DFT results

Formula	Case	Method	Remark	Result
MgZnO2 (Pmc21) with Al on 6.25% of the Mg sites (1.3×10²¹ cm⁻³)	ordered alloy, periodic array of neutral dopants, at the undoped r2SCAN lattice, no spin-orbit coupling	TASK on r2SCAN geometries	not checked against measurements	band velocity at the Fermi surface normalized to the undoped band's (corrected for the dopant array's band folding) 1; Bloch spectral weight of the unfolded band at the Fermi level E$_{F}$ 98 %; contribution of aluminum orbitals to the band on the Fermi surface (FS) 1.0 %; contribution of the replaced host atom to the band at the Fermi surface before doping 0.5 %
Mg-doped BAs (F-43m, 5.7×10²⁰ cm⁻³, 1.56% of B sites substituted)	periodic neutral impurities, r2SCAN lattice of the undoped host, spin-orbit coupling neglected	LAK on r2SCAN geometries	not checked against measurements; the mass is rough, as the band is strongly mixed	band velocity at the Fermi surface normalized to the undoped band's (corrected for the dopant array's band folding) 0.77
hexagonal 2H-MoTe$_{2}$ (P63/mmc) with Te sites 1% occupied by F (2.6×10²⁰ dopants/cm³)	bulk vdW solid, neutral dopant array, undoped-host lattice parameters from r2SCAN+rVV10, site point group m, SOC off	LAK on r2SCAN+rVV10 geometries	not checked against measurements; another form is close in energy, and other methods may prefer it	conduction band velocity renormalization v/v$_{undoped}$ at the nominal Fermi level for one electron per dopant (corrected for Brillouin-zone folding) 0.96; fraction of spectral weight remaining in the unfolded conduction band at the one-electron-per-dopant filling level 96 %; relative F weight in conduction-band states at the one-electron-per-dopant filling level 0.1 %; fraction of the conduction band on the replaced host atom prior to doping, at the filling level for one electron per dopant 0.2 %
hexagonal 2H-MoTe$_{2}$ (P63/mmc) with Mo sites 2% occupied by V (2.6×10²⁰ dopants/cm³)	non-SOC calculation, bulk layered phase, ordered array of charge-neutral dopants, undoped lattice constants from r2SCAN+rVV10	r2SCAN on r2SCAN+rVV10 geometries	not checked against measurements; the mass is rough, as the band is strongly mixed	band velocity at the Fermi surface normalized to the undoped band's (corrected for the dopant array's band folding) 0.89
2H polytype of WSe$_{2}$ (P63/mmc) with vanadium replacing 12.5% of the tungsten (2.0×10²¹ dopant atoms per cm³)	non-SOC calculation, bulk layered phase, ordered array of charge-neutral dopants, undoped lattice constants from r2SCAN+rVV10	LAK on r2SCAN+rVV10 geometries	not checked against measurements; the band is ill-defined at some k-points; the mass is rough, as the band is strongly mixed	band velocity at the Fermi surface normalized to the undoped band's (corrected for the dopant array's band folding) 0.93
Ga-doped wurtzite CdS (P6₃mc) with Ga on 2.78% of the Cd sites (5.5×10²⁰ cm⁻³)	periodic impurity array (q = 0), undoped r2SCAN+rVV10 latt. params., w/o SOC	r2SCAN	not checked against measurements	band velocity at the Fermi surface normalized to the undoped band's (corrected for the dopant array's band folding) 0.99; Bloch spectral weight of the unfolded band at the Fermi level E$_{F}$ 90 %; contribution of gallium orbitals to the band on the Fermi surface (FS) 6.1 %; contribution of the replaced host atom to the band at the Fermi surface before doping 1.3 %
Cl-doped ZnTe (F-43m, 5.6×10²⁰ cm⁻³, 3.12% of Te sites substituted)	periodic impurity array (q = 0), undoped r2SCAN+rVV10 latt. params., w/o SOC	r2SCAN	not checked against measurements; its carriers are neither clearly free nor bound	conduction band velocity renormalization v/v$_{undoped}$ at the nominal Fermi level for one electron per dopant (corrected for Brillouin-zone folding) 0.98; fraction of spectral weight remaining in the unfolded conduction band at the one-electron-per-dopant filling level 91 %; relative Cl weight in conduction-band states at the one-electron-per-dopant filling level 3.2 %; fraction of the conduction band on the replaced host atom prior to doping, at the filling level for one electron per dopant 1.4 %
γ-InSe (R3m) doped with As on 6.25% of the Se sites (1.1×10²¹ cm⁻³)	bulk, neutral dopants in a periodic supercell, site with 3 In neighbors below the layer midplane (along z), pristine r2SCAN+rVV10 lattice constants, 3m site symmetry, SOC neglected	HSE06 on r2SCAN+rVV10 geometries	not checked against measurements; another form is close in energy, and other methods may prefer it; the mass is rough, as the band is strongly mixed	band velocity at the Fermi surface normalized to the undoped band's (corrected for the dopant array's band folding) 0.99
cubic SrTiO$_{3}$ (Pm-3m) doped with Zr on 12.5% of the Ti sites (2.1×10²¹ cm⁻³)	periodic neutral impurities, r2SCAN lattice of the undoped host, spin-orbit coupling neglected	HSE06 on r2SCAN geometries	not checked against measurements; forms that distort the whole host were lower	conduction band velocity renormalization v/v$_{undoped}$ at the nominal Fermi level for one electron per dopant (corrected for Brillouin-zone folding) 1.05; fraction of spectral weight remaining in the unfolded conduction band at the one-electron-per-dopant filling level 91 %; relative Zr weight in conduction-band states at the one-electron-per-dopant filling level 4.9 %; fraction of the conduction band on the replaced host atom prior to doping, at the filling level for one electron per dopant 12 %
I-doped ZnTe (F-43m, 2.8×10²⁰ cm⁻³, 1.56% of Te sites substituted)	periodic impurity array (q = 0), undoped r2SCAN+rVV10 latt. params., w/o SOC	TASK on r2SCAN geometries	not checked against measurements	band velocity at the Fermi surface normalized to the undoped band's (corrected for the dopant array's band folding) 0.98; Bloch spectral weight of the unfolded band at the Fermi level E$_{F}$ 98 %; contribution of iodine orbitals to the band on the Fermi surface (FS) 1.3 %; contribution of the replaced host atom to the band at the Fermi surface before doping 0.7 %
Zn$_{2}$SnO$_{4}$ (P$_{4122}$) with Ge replacing 12.5% of the Sn atoms, i.e. 1.5×10²¹ Ge atoms per cm³	periodic neutral impurities, r2SCAN lattice of the undoped host, spin-orbit coupling neglected	HSE06 on r2SCAN geometries	not checked against measurements	conduction band velocity renormalization v/v$_{undoped}$ at the nominal Fermi level for one electron per dopant (corrected for Brillouin-zone folding) 1; fraction of spectral weight remaining in the unfolded conduction band at the one-electron-per-dopant filling level 99 %; relative Ge weight in conduction-band states at the one-electron-per-dopant filling level 2.0 %; fraction of the conduction band on the replaced host atom prior to doping, at the filling level for one electron per dopant 3.0 %
anatase TiO$_{2}$ (I41/amd) doped with H on 0.781% of the O sites (4.6×10²⁰ cm⁻³)	periodic neutral impurities, r2SCAN lattice of the undoped host, spin-orbit coupling neglected	r2SCAN	not checked against measurements	band velocity at the Fermi surface normalized to the undoped band's (corrected for the dopant array's band folding) 0.95; Bloch spectral weight of the unfolded band at the Fermi level E$_{F}$ 97 %; contribution of hydrogen orbitals to the band on the Fermi surface (FS) 0.0 %; contribution of the replaced host atom to the band at the Fermi surface before doping 0.0 %